According to WC, the neutral Li_i defect in tetragonal palladous oxide (space group P42/mmc, No. 131) (32-site supercell, μ_O at the O-rich limit) (remark: doubtful: it includes the strain energy of another functional's geometry) has a defect formation energy of -0.69 eV.
According to SevenNet-0 (machine-learned potential), the neutral Va_Nb defect in ferroelectric lithium metaniobate (40-atom host supercell, chemical potentials taken from the elemental phases) has a defect formation energy of 15.91 eV.
According to DFT-PBEsol, a neutral Ni-on-Pd antisite in Co2PdNi (space group P-6m2) (36-atom cell, from the pure elements) has a defect formation energy of -0.34 eV.
At the mBEEF level, a neutral Mo vacancy in MoBr4 (space group C2/m) (30-atom cell, Mo-rich) (remark: doubtful: it includes the strain energy of another functional's geometry) shows a defect formation energy of 2.90 eV.
At the DFT-PBEsol level, the neutral Va_Au defect (next to 8 Au and 4 Pd) in CuAu6Pd (space group P4/mmm, No. 123) (32-atom host supercell, chemical potentials taken from the elemental phases) shows a defect formation energy of 1.09 eV.
According to DFT (r2SCAN), the neutral Pd_i defect in PdTi4S8 (space group C2/m, No. 12) (26-atom host supercell, chemical potentials taken from the elemental phases) has a defect formation energy of 0.04 eV.
According to PET-MAD-S 1.6 (machine-learned potential), the neutral Au_Zr defect (13-fold site) in Sn2AuZr6 (space group P31m, No. 157) (27-atom host supercell, chemical potentials taken from the elemental phases) has a defect formation energy of 1.02 eV.
According to hybrid DFT (HSE06), a neutral As vacancy (site 2 of 3) in In2Ga4As5Sb (space group C2) (24-atom cell, from the pure elements) (remark: doubtful: it includes the strain energy of another functional's geometry) has a defect formation energy of 3.03 eV.
At the DFT (r2SCAN) level, a neutral Mo vacancy in Mo2Si3C5 (space group Cm) (30-atom cell, from the pure elements) shows a defect formation energy of 2.27 eV.
At the MACE-MPA-0 (machine-learned potential) level, the neutral Va_Pt defect (next to 2 S, 3 Se and 1 Te) in Pt5S2Se6Te2 (space group Cm, No. 8) (30-atom host supercell, chemical potentials taken from the elemental phases) (remark: doubtful: it includes the strain energy of another functional's geometry) shows a defect formation energy of 1.91 eV.
At the DFT-PBEsol level, the neutral Al_Ga defect in AlGaBeTe4 (space group I-4, No. 82) (35-atom host supercell, chemical potentials taken from the elemental phases) shows a defect formation energy of -0.25 eV.
According to HSE06+D3(BJ), the neutral Va_Se defect (site 1 of 6) in AlGa3TeSe3 (space group P3m1, No. 156) (64-atom host supercell, chemical potentials taken from the elemental phases) (remark: doubtful: it includes the strain energy of another functional's geometry) has a defect formation energy of 3.02 eV.
According to DFT (r2SCAN), the neutral Nb_Zr defect in NbTiZrN3 (space group I4mm, No. 107) (30-atom host supercell, chemical potentials taken from the elemental phases) has a defect formation energy of 1.55 eV.
According to optPBE-vdW, the neutral Va_Cu defect in CuRuSrO5 (space group C2/c, No. 15) (32-atom host supercell, chemical potentials taken from the elemental phases) (remark: doubtful: it includes the strain energy of another functional's geometry) has a defect formation energy of 1.89 eV.
According to SevenNet-0 (machine-learned potential), the neutral Va_Si defect (site 2 of 7) in SnGe2Si7 (space group P1, No. 1) (30-atom host supercell, chemical potentials taken from the elemental phases) has a defect formation energy of 1.11 eV.
At the r²SCAN+rVV10 level, the neutral Va_Co defect (14-fold site) in Al5PtCo2Ru2 (space group P4mm, No. 99) (40-atom host supercell, chemical potentials taken from the elemental phases) shows a defect formation energy of 1.32 eV.
According to rev-vdW-DF2, the neutral Va_Si defect (site 13 of 13) in GeSi13 (space group Cm, No. 8) (28-site supercell, μ_Ge at the Ge-rich limit) (remark: doubtful: it includes the strain energy of another functional's geometry) has a defect formation energy of 3.26 eV.
At the DFT (LDA) level, the neutral Va_Ti defect (site 1 of 5) in Sn3InTi12 (space group Pmmm, No. 47) (32-atom host supercell, chemical potentials taken from the elemental phases) (remark: doubtful: it includes the strain energy of another functional's geometry) shows a defect formation energy of 2.09 eV.
According to DFT (LDA), the neutral Va_Br defect in SnClBr (space group Pnma, No. 62) (24-atom host supercell, chemical potentials taken from the elemental phases) (remark: doubtful: it includes the strain energy of another functional's geometry) has a defect formation energy of 3.68 eV.
At the r²SCAN+SOC level, the neutral Va_Pd defect (site 1 of 5) in Bi3Pd12Pt (space group P4/mmm, No. 123) (32-atom host supercell, chemical potentials taken from the elemental phases) (remark: doubtful: it includes the strain energy of another functional's geometry) shows a defect formation energy of 1.49 eV.
According to PET-OMat-S (machine-learned potential), the neutral Cu_Ni defect (site 1 of 2) in Al3CuNi2 (space group P21/m, No. 11) (24-atom host supercell, chemical potentials taken from the elemental phases) has a defect formation energy of 0.92 eV.
According to AM05, the neutral Rh_Sb defect in InRh2Nb2Sb (space group I-42d, No. 122) (24-atom host supercell, chemical potentials taken from the elemental phases) (remark: doubtful: it includes the strain energy of another functional's geometry) has a defect formation energy of 3.87 eV.
At the DFT (r2SCAN) level, a neutral Ag-on-Na antisite (site 2 of 2) in Na2AgSbBr6 (space group R3) (40-atom cell, from the pure elements) shows a defect formation energy of 2.74 eV.
At the DFT-PBEsol level, the neutral H_i defect in Au11PtSr (space group P-1, No. 2) (26-atom host supercell, chemical potentials taken from the elemental phases) shows a defect formation energy of 0.28 eV.
At the r²SCAN+rVV10 level, a neutral O vacancy (site 2 of 2) in La2RuIrP2O2 (space group P-4m2) (32-atom cell, from the pure elements) shows a defect formation energy of 5.89 eV.
At the PET-OMat-S (machine-learned potential) level, the neutral Pd_P defect in BiPd4BaP2 (space group P4/mmm, No. 123) (32-atom host supercell, chemical potentials taken from the elemental phases) shows a defect formation energy of 0.70 eV.
At the PET-OMat-S (machine-learned potential) level, a neutral Cu vacancy (site 1 of 3) in Cu2InAlO4 (space group C2/m) (32-atom cell, from the pure elements) shows a defect formation energy of 0.85 eV.
At the r²SCAN+SOC level, the neutral Si_i defect in Ge5Si4C (space group Cm, No. 8) (30-atom host supercell, chemical potentials taken from the elemental phases) (remark: doubtful: it includes the strain energy of another functional's geometry) shows a defect formation energy of -1.14 eV.
At the DFT-PBEsol level, the neutral Fe_V defect in Pt6FeV2 (space group P-62m, No. 189) (27-atom host supercell, chemical potentials taken from the elemental phases) (remark: not the ground state) shows a defect formation energy of 0.88 eV.
At the DFT-PBEsol level, the neutral In_Ga defect in GaInHf4 (space group P4/mcc, No. 124) (24-atom host supercell, chemical potentials taken from the elemental phases) shows a defect formation energy of 1.18 eV.
According to PET-OMat-S (machine-learned potential), a neutral Se vacancy (site 2 of 6) in Mg3Cd5Se8 (space group Pm) (32-atom cell, from the pure elements) has a defect formation energy of 2.80 eV.
At the DFT (r2SCAN) level, the neutral Va_O defect (site 1 of 2) in LuYLa2O6 (space group R3, No. 146) (30-atom host supercell, chemical potentials taken from the elemental phases) (remark: doubtful: the cell isn't fully relaxed) shows a defect formation energy of 6.88 eV.